Calculated properties

| Formula | Symmetry | Case | Method | Remark | Formation energy [eV] |
|---|---|---|---|---|---|
| AlBN<sub>2</sub> | No. 8 | neutral O in an interstitial position (O<sub>i</sub>), 32-atom cell, from the pure elements | rev-vdW-DF2 | - | -0.1 |
| Ga2Al3Sb5 | Imm2 | neutral Al-on-Sb antisite (next to 4 Al), 30-atom cell, from the pure elements | PBEsol | doubtful | 2.3 |
| Ge<sub>5</sub>Si<sub>9</sub> | No. 8 | neutral Ge vacancy (VGe) (site 3 of 5), 42-atom cell, Si-rich | PBEsol | doubtful: it includes the strain energy of another functional's geometry | 2.1 |
| Cu4TiP2As2 | P4/mmm | neutral Ti vacancy, 36-atom cell, from the pure elements | PBEsol | - | 3.2 |